Computed values

the reaction Rh(EtCp)(cod)* → Rh(cod)* + (EtCp)* on Rh(211) precovered with 11.2 H per nm² (1.78 nm² cell, cod: 1,5-cyclooctadiene) was studied in RPBE//rev-vdW-DF2, where its transition-state energy relative to the gas-phase reactant equals 1.14 eV.

(Mg, W):HfO$_2$, antipolar orthorhombic Pbca, Mg/(all cations) = 3.12%, W/(all cations) = 3.12% (stress-free, one quasi-random Hf30MgWO64 cell) was studied in HSE06 on r2SCAN+rVV10 geometries (remark: not checked against measurements), where its energy above the polar orthorhombic phase (Pca2_1) equals -12.1 meV per formula unit.

Within ωB97X-D3(BJ), the reactant complex of the gas-phase ligand exchange Ta((CH3)3CN)(N(CH3)2)3 + Al(CH3)3 → Ta((CH3)3CN)(N(CH3)2)2(CH3) + Al(N(CH3)2)(CH3)2 (singlet) is found to have an entropy with respect to the infinitely separated reactants (298 K, 1 bar) of -205.1 J/(mol K) and a sum of Hirshfeld atomic charges Σq over the fragment from reactant 1 of 0.34 e.

Within rev-vdW-DF2//r2SCAN+rVV10, the reaction O-H* + BF3 → O-BF2* + HF (first ligand exchange) on hydroxylated α-Al$_2$O$_3$(0001) (15.3 bridging OH nm⁻²) (1.37 nm² cell) (remark: r2SCAN+rVV10 missed its lab check on barriers; a higher saddle may lie on the way) is found to have an E$_{act}$ (adsorbed reactants → TS) of 1.23 eV, a TS energy relative to isolated reactants of -0.18 eV, a reverse activation energy from an intermediate of 0.94 eV and an overall activation energy (maximum energy increase from any state to any later state, including desorption) of 1.26 eV.